Calculated properties

| crystal | space group | case | functional | remark | formation energy [eV] |
|---|---|---|---|---|---|
| tetragonal PdTi2Si2 | P4/mbm | neutral Ti vacancy (V_Ti), 30-atom cell, from the pure elements | OFR2 | doubtful: it includes the strain energy of another functional's geometry | 2.6 |
| monoclinic Pt3IrGe4 | Pm | neutral Pt vacancy (V_Pt) (site 1 of 3), 32-atom cell, from the pure elements | r²SCAN+D3(BJ)-ATM+SOC | doubtful: it includes the strain energy of another functional's geometry | 1.3 |
| rhombohedral AlGa3Ni3Pd | R3 | neutral Al vacancy (V_Al), 32-atom cell, from the pure elements | PBEsol | - | 3.0 |
| monoclinic Ga2In3P2Sb3 | Cm | neutral Ga antisite on the P site (Ga_P) (next to 4 In), 30-atom cell, from the pure elements | PET-OMat-S (machine-learned potential) | - | 1.5 |
| HfTiCo2Cu2Al2 | P-4m2 | neutral Hf vacancy, 32-atom cell, from the pure elements | r²SCAN | doubtful: the cells may be in different spin or electronic states, so their differences needn't come from the stated change | 1.1 |
| rhombohedral Cu2NiLa | R3m | neutral Cu vacancy (V_Cu) (6-fold site), 32-atom cell, from the pure elements | HSE06 | doubtful: it includes the strain energy of another functional's geometry | 1.3 |
| trigonal Mo3TaSSe7 | P3m1 | neutral S self-interstitial (S_i), 36-atom cell, from the pure elements | optB88-vdW | doubtful: it includes the strain energy of another functional's geometry | 1.5 |
| Ir2RhGa4 | I4/mmm | neutral H interstitial, 28-atom cell, from the pure elements | HSE06 | doubtful: it includes the strain energy of another functional's geometry | 0.5 |
| tetragonal SnCo2Mn | P4/mmm | neutral Mn vacancy (V_Mn), 32-atom cell, from the pure elements | PBEsol | - | 2.2 |
| tetragonal Al3InZr12 | P4/mmm | neutral Al self-interstitial (Al_i), 32-atom cell, from the pure elements | SOGGA | doubtful: it includes the strain energy of another functional's geometry | 2.7 |
| tetragonal Ag3MgCa4 | P4/mmm | neutral O in an interstitial position (O_i), 32-atom cell, from the pure elements | PBEsol | - | -4.8 |
| tetragonal SnGeSi2O8 | P-4 | neutral Si vacancy (V_Si), 48-atom cell, from the pure elements | PET-OMat-S (machine-learned potential) | - | 14.3 |
| Cr4AlTe8 | F-43m | neutral Te vacancy (3-fold site), 26-atom cell, from the pure elements | MACE-MPA-0 (machine-learned potential) | - | 1.6 |
| trigonal Au2Pt3 | P-3m1 | neutral Pt vacancy (V_Pt) (next to 6 Au and 6 Pt), 35-atom cell, Au-rich | HSE06 | doubtful: it includes the strain energy of another functional's geometry | 1.4 |
| orthorhombic AgPd5Ca6 | Cmmm | neutral Ca vacancy (V_Ca) (next to 2 Ag, 6 Ca and 6 Pd), 36-atom cell, from the pure elements | HSE06 | doubtful: it includes the strain energy of another functional's geometry | 1.3 |
| triclinic Al2Ga3PAs4 | P1 | neutral As vacancy (V_As) (site 1 of 4), 30-atom cell, from the pure elements | LDA | doubtful: it includes the strain energy of another functional's geometry | 3.9 |
| TlSe-type GaInSe2 | - | neutral Ga antisite on the Se site (Ga_Se), 32-atom cell, from the pure elements | r²SCAN | - | 2.9 |
| TaMnGa2 | P4/mmm | neutral Ga-on-Mn antisite, 32-atom cell, from the pure elements | PBEsol | - | -0.1 |
| Ga5Al3As6Sb2 | Pm | neutral Al-on-Sb antisite (next to 1 Al and 3 Ga), 32-atom cell, from the pure elements | SevenNet-l3i5 (machine-learned potential) | - | 1.2 |
| tetragonal Ru2BaBP | I4mm | neutral Ba vacancy (V_Ba), 25-atom cell, from the pure elements | HSE06 | doubtful: it includes the strain energy of another functional's geometry | 3.4 |
| tetragonal MoW3Ge4Si4 | P4mm | neutral Mo vacancy (V_Mo), 48-atom cell, from the pure elements | r²SCAN | - | 3.7 |
| hexagonal AuYSi | P63/mmc | neutral Y vacancy (V_Y), 24-atom cell, from the pure elements | HSE06 | doubtful: it includes the strain energy of another functional's geometry | 4.5 |
| rhombohedral Sn2NaKCl6 | R3 | neutral Cl vacancy (V_Cl) (site 1 of 2), 30-atom cell, from the pure elements | r²SCAN+D3(BJ)-ATM | - | 3.3 |
| filled skutterudite Fe4ThP12 | - | neutral Fe antisite on the P site (Fe_P), 34-atom cell, from the pure elements | PBEsol | - | 3.1 |